DFT results

We ran PBEsol on HSE06 geometries on a Cl substitutional on O paired with a Ca substitutional on Ga (ClO–CaGa) in β-gallium(III) oxide (charge +2, spin 1, on the Ga site with 4 O at a mean 1.84 Å and the O site with 3 Ga at a mean 1.91 Å, about C1 symmetry, nucleus: Ga with 6 O at 1.90 to 2.20 Å, 2.0 Å from the atom with the most spin) (remark: the isotropic part lacks core polarization) and found that its isotropic ⁶⁹Ga hyperfine coupling a is -25.0 MHz and its axial ⁶⁹Ga hyperfine coupling b (A∥ = a + 2b) is -0.34 MHz.
When perovskite (BaTiO3)_8 containing 1 Ti-site Ta and 1 O-site N (lowest arrangement found, stress-free, space group Cm) is calculated with r²SCAN+rVV10 (remark: not checked against measurements), the largest displacement of O from its ideal site is 0.06 Å and the largest displacement of N from its ideal site is 0.03 Å.
When an ordered monolayer of the carboxylic acid C7H6O2 (R-COOH → RCOO* + ½ H2, R = phenyl) on bare (111)-oriented silver surface (4.63 molecules per nm², 2 per cell) is calculated with BEEF-vdW on rev-vdW-DF2 geometries (remark: this kind of calculation missed its lab check; such changes were mostly too negative), the change in work function on coating is -0.57 eV.
We ran r²SCAN + T-matrix on an Au substitutional on Al (AuAl) in α-aluminum oxide [#167] (charge +2) (remark: not checked against measurements; the defect's scattering is probably a little low; a charged defect's resonance can depend on the cell's size) and found that its lowest resonant phonon-scattering frequency (sharp or broad, from the scattering phase shifts) is 4.5 THz.
We ran RPBE on r²SCAN geometries on Ga on Ta's site in TaC [Fm-3m] (rich limits set by the pure elements or spontaneous vacancies, ignoring other compounds) (remark: not checked against measurements) and found that its solution energy (Ta-rich, Ga from bulk Ga) is 2.88 eV and its solution energy (C-rich, Ga from bulk Ga) is 2.46 eV.
When an In atom (bonded to 5 O at 2.08 to 2.24 Å) in amorphous In-Zn oxide (In:Zn = 1:5) (defect-free, quenched sample 5) is calculated with HSE06 on r²SCAN geometries (remark: such values missed their lab check, which had only other elements; a learned potential made the glass), the quadrupole coupling C_Q of ¹¹⁵In is -192 MHz.
We ran HSE06 on r²SCAN geometries on an O atom (bonded to 1 In and 2 Ga; 3.28 Å from the defect) at interstitial H (charge +1; as a hydroxyl; nearest metals Ga at 2.3 Å, Ga at 2.5 Å, Ga at 2.6 Å, In at 2.8 Å and In at 2.9 Å) in non-crystalline In-Ga oxide of metal composition In:Ga = 1:2 (remark: such values missed their lab check; a learned potential made the glass) and found that its quadrupole coupling C_Q of ¹⁷O is 5.22 MHz.
We ran HSE06 on r²SCAN geometries on an In atom (bonded to 6 O; to 5 O without the defect; 3.67 Å from the defect) at an O vacancy holding two H (charge 0; as two H on metals; the missing O was bonded to 1 In, 1 Ga and 2 Zn; nearest metals Ga at 1.6 Å, Zn at 1.9 Å, In at 2.5 Å, Zn at 2.7 Å and Zn at 3.4 Å) in amorphous In-Ga-Zn oxide (In:Ga:Zn = 4:2:3) (remark: such values missed their lab check, which had only other elements; a learned potential made the glass) and found that its quadrupole coupling C_Q of ¹¹⁵In is 373 MHz.
When a Zn atom (bonded to 4 O at 1.93 to 2.09 Å) in amorphous Ga-Zn oxide (Ga:Zn = 1:1) (defect-free, quenched sample 7) is calculated with HSE06 on r²SCAN geometries (remark: such values missed their lab check; a learned potential made the glass), the quadrupole coupling C_Q of ⁶⁷Zn is -15.7 MHz.
We ran optB88-vdW//rev-vdW-DF2 on the loss of one H atom from adsorbed CH3CH2OH to the Rh(111) surface, leaving CH3CHOH* and H*, at a fluorine precoverage of 9.9 atoms per nm² (1.01 nm² cell) (remark: the same calculation in rev-vdW-DF2 missed its lab check on clean surfaces' barriers) and found that its activation barrier from the adsorbed reactant is 1.02 eV.
We ran DFT (r2SCAN) on interstitial O near the interface of Al2O3 on 4H-SiC(0001) (0.4 Å into the amorphous Al2O3 from interface 2, the C face, (000-1), of 4H-SiC against Al2O3, bonded to 1 C + 2 Si at charge +2, bonded to 1 Al + 1 C at charge -2) (remark: one site in one model; a metastable level in HSE06; includes a wider rearrangement of the stack; involves a charge that breaks a bond of the interface's own; not converged with the cell's size; the same calculation in HSE06 missed its lab check) and found that its transition level above valence band of 4H-SiC (0/-1) is 0.73 eV and its transition level above valence band of 4H-SiC (-1/-2) is 0.36 eV.
We ran r²SCAN+rVV10 on the band of the antisymmetric C-H stretch of CH3 bonded to N (2 modes per cell) at the reacting site after the step SiMe3* → SiMe2* + Me* (earlier: SiMe3(NMe2) dissociates at its bond to NMe2) on bare Ru(0001) (1.0 nm² cell) (remark: such values missed their lab check in r2SCAN+rVV10; the product may have lower forms) and found that its harmonic wavenumber (intensity-weighted mean) is 3022 cm-1, its anharmonic wavenumber (Morse estimate) is 2882 cm-1 and its harmonic wavenumber with D in place of H is 2239 cm-1.